First-principles data

Q: What does r2SCAN molecular dynamics give for one impact of a neutral 25 eV O atom on rearranged form of bare β-Si3N4(0001) (incident along the normal, aimed at a point 0.1 Å from the highest Si atom, on a line that passes 0.10 Å from Si 0.6 Å below the top and 1.66 Å from N at the top, slab at 0 K, at the moment of the greatest force on the projectile) (remark: one trajectory, not a mean)?
A: The force on the projectile is 102.0 eV/Å, the distance from the projectile to the nearest Si atom is 1.07 Å, the depth of the projectile (below the host's highest atom, negative above it) is -0.42 Å and the kinetic energy of the projectile is 3.41 eV.

Task: estimate the r2SCAN molecular dynamics result for one impact of a neutral 50 eV Ar atom on bare TiN(100) surface (incident at 75° from the normal, on a line that passes 1.24 Å from N at the top and 1.97 Å from Ti 0.2 Å below the top, slab at 0 K, at the moment of the greatest force on the projectile) (remark: one trajectory, not a mean).
Answer: force on the projectile 11.8 eV/Å, distance from the projectile to the nearest N atom 1.91 Å, depth of the projectile (below the host's highest atom, negative above it) -1.75 Å and kinetic energy of the projectile 43.80 eV